Simulation summary

According to HSE06, TiPtAl (space group P63/mmc, No. 194) has a density of states within about 0.2 eV of the Fermi energy of 0.384 states/eV per atom.
At the HSE06 level, PtAg3 (space group Pm-3m) (+1.2% shear strain between [001] and [110]) shows a density of states within about 0.2 eV of the Fermi energy of 0.248 states/eV per atom and an average electron speed at the Fermi level of 11.47 10⁵ m/s.
At the PBEsol level, Nb2MoCo (space group P4/mmm) shows a density of states within about 0.2 eV of the Fermi energy of 0.898 states/eV per atom, an average electron speed at the Fermi level of 3.077 10⁵ m/s, a largest single-site spin moment (m_max) of 0.000 Bohr magnetons and a degree of spin polarisation around EF of 14.03 %.
At the SOGGA level, Pt8Zr (space group I4/mmm, No. 139) shows a density of states within about 0.2 eV of the Fermi energy of 0.897 states/eV per atom.
At the LDA level, ZrV2Se4 (space group Cm, No. 8) shows a density of states within about 0.2 eV of the Fermi energy of 0.609 states/eV per atom and a largest single-site spin moment (m_max) of 2.182 Bohr magnetons.
At the PBEsol level, Hf2CrNi (space group P4/mmm) (on the lattice of Hf2CrPt) shows a density of states within about 0.2 eV of the Fermi energy of 1.048 states/eV per atom, an average electron speed at the Fermi level of 2.978 10⁵ m/s, a degree of spin polarisation around EF of -29.43 %, a Voigt–Reuss–Hill shear modulus of 45.76 GPa, an E_Hill of 121.5 GPa and a C11 of 185.2 GPa.
At the r2SCAN level, MoFe4Au (space group F-43m) (+2% biaxial strain in the (001) plane, other dimensions held) (remark: doubtful) shows a density of states within about 0.2 eV of the Fermi energy of 0.749 states/eV per atom, a degree of spin polarisation around EF of -30.77 %, a largest single-site spin moment (m_max) of 2.652 Bohr magnetons, a ΔE vs. the undeformed cell of 10.97 meV/atom and an average in-plane stress (tensile positive) of 6.650 GPa.
At the r²SCAN+SOC level, CeSF (space group P4/nmm, No. 129) shows a density of states within about 0.2 eV of the Fermi energy of 1.565 states/eV per atom, a largest single-site spin moment (m_max) of 0.925 Bohr magnetons and a maximum absolute m_orb over all atomic sites of 0.353 Bohr magnetons.
According to MVS, PdCu8 (space group I4/mmm) (+2.4% uniaxial strain along [001]) (remark: doubtful: the k-mesh, or the interpolation on it, may be too coarse) has a density of states within about 0.2 eV of the Fermi energy of 0.268 states/eV per atom.
According to LDA+SOC, FeS (space group P63/mmc) has a density of states within about 0.2 eV of the Fermi energy of 1.082 states/eV per atom.
At the mBEEF level, FeCoB2 (space group Pmc21) shows a density of states within about 0.2 eV of the Fermi energy of 0.315 states/eV per atom, a degree of spin polarisation around EF of -49.85 % and a largest single-site spin moment (m_max) of 1.421 Bohr magnetons.
According to optB88-vdW, TaS2 (space group R-3m, No. 166) has a density of states within about 0.2 eV of the Fermi energy of 0.538 states/eV per atom.